Computed values

Formula, Space group, System, Theory, Remark, Result
reaction YH2(OH)(g) + e⁻ → YH(OH)⁺(g) + H⁻(g) + e⁻, -, -, r²SCAN-D4//ωB97X-D3(BJ), not checked against measurements, thermochemical threshold at 0 K 8.06 eV
Co(0001) surface with an adatom, -, "reaction CoCl2* + TMEDA(g) → CoCl2(TMEDA)* (TMEDA = tetramethylethylenediamine) at the added Co atom (originally bonded to 3 Co), lateral cell area of 1.31 nm²", r²SCAN+rVV10, not checked against measurements; a ligand lies nearer to the terrace than to the adatom; a state may be metastable, reaction energy of ligand uptake -2.54 eV
an adatom of Si on free-standing monolayer 2H-MoTe2, -, -, HSE06, "the same atoms are lower as another defect; the spin is unsure; may be a broken-symmetry spin state; such sites, shapes and spins missed their lab check", N_↑ − N_↓ (q = -2) 0.0 μ_B
first transition state in the aqueous cleavage of the Si-O bond of Si(OSiH3)2(OH)-OSiH3 (a cluster model of SiO2) by HF2⁻ with NH4⁺, -, "3 further explicit waters, etchant at 1 mol/L, its parts already together, associative path; at this point: Si-F forms", B3LYP-D4/C-PCM, -, r(Si–O_leaving) 1.690 angstrom; modulus of the imaginary frequency ωi 141 1/cm; incipient Si–F bond length 2.245 angstrom; angle between the forming bond and the leaving-group bond 179 degrees
InGaZnO4 in the amorphous state, -, "In atom (bonded to 6 O; 3.86 Å from the defect) at an O vacancy holding one H (charge -1; as H on metal; the missing O was bonded to 1 In, 1 Ga and 1 Zn; nearest metals Zn at 2.0 Å, In at 2.1 Å, Ga at 2.2 Å, Ga at 2.6 Å and Ga at 2.9 Å)", HSE06 on r²SCAN geometries, "such values missed their lab check, which had only other elements; a learned potential made the glass; it may ionize in a larger cell; metals trap two of the electrons, and in HSE06 such forms are almost never as stable as charge +1", C_Q(¹¹⁵In) 199 MHz
nickel–indium neutral-atom pair in isolation, -, "lowest state identified, atoms colliding head-on, vs. initial relative kinetic energy", scalar-relativistic CCSD(T), not checked against measurements, turning-point distance for a collision energy of 1 eV 1.888 angstrom; turning-point distance for a collision energy of 3 eV 1.772 angstrom; turning-point distance for a collision energy of 10 eV 1.576 angstrom; turning-point distance for a collision energy of 30 eV 1.356 angstrom; turning-point distance for a collision energy of 100 eV 1.097 angstrom; turning-point distance for a collision energy of 300 eV 0.853 angstrom
elementary step SiI3CH2CHCH2* + * → SiI2CH2CHCH2* + I* on NiSi2(111) with Si termination, -, -, r²SCAN+rVV10//rev-vdW-DF2, the same calculation in rev-vdW-DF2 missed its lab check, reaction barrier measured from the adsorbed reactant 0.61 eV; ETS − E(gas-phase reactant) -0.83 eV
"β-Si3N4(0001) (6.0 NH2/nm², 6.0 NH/nm²)", -, "surface N atom (bonded to 3 H and Si; donating an H bond to N, donating 2 H bonds to O; level with the adsorbate-free surface's top heavy atom) beside reacted acetylacetone (enol) (split into C5H7O2 (with no bond to the surface) and H (on N)), coverage = 0.67/nm2", PBEsol ΔSCF on r²SCAN+rVV10 geometries, "its lab check passed, but had no case like this; other products may be lower", nitrogen 1s ionisation energy referred to the adsorbate-free surface's vacuum level after calibration against a single measured line 403.59 eV; binding energy offset of the nitrogen 1s photoemission peak from the substrate's own peak 3.04 eV
reaction Si(O)H(OH)(g) + e⁻ → SiO(OH)⁺(g) + H⁻(g) + e⁻, -, -, B2GP-PLYP-D3(BJ)//ωB97X-D3(BJ), not checked against measurements, thermochemical threshold at 0 K 12.25 eV
amorphous In-Ga-Zn-O (In:Ga:Zn = 5:1:3), -, nearest metal to an H on metal at interstitial H (charge -1), LAK ΔSCF on r²SCAN geometries, "not checked against measurements; a learned potential made the glass; without the cell's charged background, about 0.2 eV higher per unit of positive charge; some sites include a lasting rearrangement of the glass; most sites probably have a lower form", "chemical shift of the Zn 2p binding energy with respect to its average in the defect-free film, averaged over the 3 Zn atoms bound to 3 O and 1 H -0.12 eV; chemical shift of the Zn 2p binding energy with respect to its average in the defect-free film, averaged over the 4 Zn atoms bound to 4 O and 1 H -0.17 eV"
amorphous GaZnO_x (Ga/Zn = 1/5), -, "O atom (bonded to 4 Zn; 2.98 Å from the defect) at an O vacancy holding one H (charge +1; as H on metal; the missing O was bonded to 4 Zn; nearest metals Zn at 1.8 Å, Zn at 1.9 Å, Zn at 1.9 Å, Zn at 2.7 Å and Ga at 3.8 Å)", LAK on r²SCAN geometries, such values missed their lab check; a learned potential made the glass, NQCC C_Q for ¹⁷O -1.88 MHz
shorted capacitor of wurtzite Al0.67Sc0.33N (0001) on Pt(111) and under Ti-ended TiN(111), -, "8 cation planes thick, ordered alloy with zigzag chains of the rarer cation, fcc Pt and rock-salt TiN strained to fit the film, abrupt single-domain model, polarized away from the top interface", LDA on r²SCAN+rVV10 geometries, not checked against measurements; the top electrode is strained by up to 5.6%, electric field in the film perpendicular to the interfaces (positive in the polarisation direction) 7.8 MV/cm
gallium antimonide (GaSb), F-43m, "(111) ISF, repeat distance 50 Å", HSE06 on r²SCAN geometries, -, computed Eg without the fault 0.764 eV
4H-SiC(0001) with one Si–H bond at every outermost Si atom, -, "band of the Si-H stretch of SiH bonded to three C (5 modes per cell) at the reacting site before the step Si-H* + HfCl4 → Si-HfCl3* + HCl, lateral cell size 1.0 nm²", PBEsol, not checked against measurements, infrared band strength per cell for out-of-plane polarisation 62 km/mol
wurtzite-structure Al0.67Sc0.33N with 8.33% of its cation sites occupied by La, -, "(0001) film, -1% biaxial strain, one Al28Sc16La4N48 SQS, single-domain", r²SCAN+rVV10, -, clamped-ion piezoelectric coefficient e33 -0.62 C/m2; internal-strain part of the piezoelectric stress constant e33 2.79 C/m2; clamped-ion C33 358 GPa
reaction Ru(tmm)(CO)3* → Ru(tmm)(CO)2* + CO* on Ru/Si-terminated CsCl-type RuSi(110), -, tmm: trimethylenemethane, r²SCAN+rVV10//rev-vdW-DF2, the same calculation in rev-vdW-DF2 missed its lab check; the saddle is mainly another motion than the bond's breaking, reaction barrier measured from the adsorbed reactant 0.79 eV; ETS − E(gas-phase reactant) 0.17 eV
amorphous In-Ga-Zn-O (In:Ga:Zn = 1:3:2), -, "O atom (bonded to 1 In, 1 Ga and 1 Zn; 2.87 Å from the defect) at interstitial H (charge +1; as a hydroxyl; nearest metals Ga at 2.5 Å, Ga at 2.6 Å, In at 2.9 Å, In at 3.3 Å and Zn at 3.5 Å)", r²SCAN, such values missed their lab check; a learned potential made the glass, NQCC C_Q for ¹⁷O 5.47 MHz; quadrupolar asymmetry 0.43
the gas-phase dissociative electron attachment e⁻ + SnF(OH) → Sn(OH)⁻ + F, -, -, B2GP-PLYP-D3(BJ)//ωB97X-D3(BJ), not checked against measurements, thermochemical threshold at 0 K 4.51 eV
amorphous In-Ga-Zn oxide (In:Ga:Zn = 10:1:1), -, "Ga atom (bonded to 4 O; 3.80 Å from the defect) at an O vacancy (charge 0; the missing O was bonded to 3 In; nearest metals In at 1.4 Å, In at 2.1 Å, In at 2.2 Å, In at 3.2 Å and In at 3.6 Å)", HSE06 on r²SCAN geometries, such values missed their lab check; a learned potential made the glass, ⁷¹Ga quadrupolar coupling constant C_Q 14.0 MHz
aluminum–calcium neutral-atom pair in isolation, -, "zero of energy at infinitely separated atoms, lowest electronic state obtained", scalar-relativistic ωB97M-V, not checked against measurements, interaction energy at a separation of 1 Å 80.11 eV; interaction energy at a separation of 1.1 Å 54.27 eV; interaction energy at a separation of 1.2 Å 36.57 eV; interaction energy at a separation of 1.3 Å 25.06 eV; interaction energy at a separation of 1.4 Å 17.60 eV; interaction energy at a separation of 1.5 Å 12.70 eV
gas-phase addition reaction of MoOCl3 with H2 giving MoH(OH)Cl3, -, -, ωB97X-D3(BJ), -, charge on the molybdenum centre in the product by Hirshfeld partitioning 0.69 e
wurtzite GaN with Ca on 25% of the cation sites and Ge on 25% of the cation sites, -, "stress-free, one quasi-random Ga24Ca12Ge12N48 cell, single domain", r²SCAN+rVV10, not checked against measurements, elastic modulus C11 233 GPa; elastic modulus C12 117 GPa; elastic modulus C13 103 GPa; elastic modulus C33 240 GPa; elastic modulus C44 68 GPa
F at an interstitial site in amorphous In-Ga-Zn oxide (In:Ga:Zn = 1:3:6 at. ratio), -, "site mean, EF set to the CBM, μ = ½E(F2)", r²SCAN, a learned potential made the glass; not checked against measurements, E_f (q = -1) -3.43 eV
Hf0.5Zr0.5O2/SiO2/Si(001), -, model's 2 O atoms bonded to two Hf and one Si in the amorphous Hf0.5Zr0.5O2 in a stack, PBEsol on HSE06 geometries, atoms' shifts narrowly missed their lab check; one small model of the interface; includes this model's interface dipole, "site-averaged O 1s core-level binding-energy shift (initial-state approximation, referenced to the mean inside the amorphous SiO2 layer on the upper face of the channel) 0.01 eV; minimum initial-state O 1s BE shift vs. the mean BE inside a-SiO2 on the channel's top face -0.25 eV; maximum initial-state contribution to the O 1s chemical shift with respect to the interior average of the amorphous SiO2 on the channel's upper surface 0.27 eV"
gas-phase reaction AuMe3(PMe3) → AuMe2(PMe3) + Me, -, -, ωB97M(2)//PBE0-D3(BJ), not checked against measurements, bond dissociation enthalpy (BDE) at 298 K 252.8 kJ mol⁻¹
Ni atom dissolved interstitially in amorphous Si3N4, -, "q = +1 e, Fermi level in mid-gap, arithmetic mean over the global-minimum sites of the cells", HSE06 on r²SCAN geometries, not checked against measurements; a learned potential made the glass; the guest binds to a flaw of the glass in some cells, solution energy (atomic Ni reference) -2.80 eV
C at the coincidence boundary between Cu (001) and TiN (001), -, "1 solute per 0.83 nm², 13:9 surface unit cell match, twist angle 33.7°, TiN strain 1.5% and 1.5%", RPBE, "the same calculation in r2SCAN missed its lab check; an idealized interface, with no sites tried inside the TiN", "Rice-Wang embrittlement energy per solute atom, signed negative for embrittlers and positive for cohesion enhancers, solute ending up on the Cu fracture surface 0.17 eV"
Ta–O bond cleavage in TaO(OH)2-OTaO(OH)2 (a cluster model of Ta2O5) by F⁻ in aqueous solution, -, "with 3 extra explicit water molecules and 1 M etchant, route where the new group first attaches to the metal", PBE0-D3(BJ)/SMD//B3LYP-D4, "this method missed its lab check; includes the metal's uptake of water; the metal may hold too few waters; forms with a further bridge, which can be much lower, were left out", "ΔG of the reactant complex vs. separated reactants (25 °C) -41.7 kJ mol⁻¹; ΔG of TS1 for Ta-F bond formation at 25 °C with respect to the separate reactants -21.6 kJ mol⁻¹; ΔG(separated reactants → intermediate) at 25 °C, with the bond still intact and a new ligand other than water on the metal -73.3 kJ mol⁻¹; Gibbs free energy change ΔG on going from the separated reactants to the second TS (Ta–O scission) at 25 °C -20.9 kJ mol⁻¹; G(product complex) − G(separated reactants) at 25 °C -49.9 kJ mol⁻¹"
amorphous SiO2 surface carrying 4.1 × 10¹⁴ OH/cm², -, "band of the Si-O stretch of OH bonded to Si (mixed with the bend of OH bonded to Si; the higher in wavenumber of 2 such; one mode per cell) at the reacting site before the step O-SiHCl2* + H2O → O-SiHCl(OH)* + HCl (earlier: SiHCl3 binds at O-H and loses Cl as HCl), lateral cell size 1.5 nm²", PBEsol, "not checked against measurements; one small patch, and a learned potential made the glass; rough, from few k-points", in-plane IR intensity per cell (x + y) 32 km/mol
an isolated pair of neutral P and Zr atoms, -, "lowest electronic state found, head-on collision, by centre-of-mass energy", scalar-relativistic ωB97M-V, not checked against measurements, turning-point distance for a collision energy of 1 eV 1.716 angstrom; turning-point distance for a collision energy of 3 eV 1.654 angstrom; turning-point distance for a collision energy of 10 eV 1.508 angstrom; turning-point distance for a collision energy of 30 eV 1.296 angstrom; turning-point distance for a collision energy of 100 eV 1.029 angstrom; turning-point distance for a collision energy of 300 eV 0.771 angstrom
H-terminated Si(111) (except at the reaction site), -, "reaction CH3* + H* → CH4(g) (recombinative desorption) at two neighbouring top atoms (Si-CH3 and Si-H), periodic cell with a 1.15 nm² cross section", transition-state theory on r²SCAN+rVV10, "this method missed its lab check on barriers; a state with two lone dangling bonds may have a lower, spin-polarized form", common logarithm of the barrier-crossing rate coefficient in s⁻¹ at 400 °C -9.7; common logarithm of the barrier-crossing rate coefficient in s⁻¹ at 600 °C -4.5; common logarithm of the barrier-crossing rate coefficient in s⁻¹ at 800 °C -1.1; common logarithm of the barrier-crossing rate coefficient in s⁻¹ at 1000 °C 1.1
amorphous InGaO_x (In/Ga = 2/1), -, "O atom (bonded to 4 In at 2.07 to 2.46 Å), melt-quench model no. 1, without defects", r²SCAN, "such values missed their lab check; a learned potential made the glass; the sign means little, as η is near 1", NQCC C_Q for ¹⁷O -2.74 MHz; quadrupolar asymmetry 0.90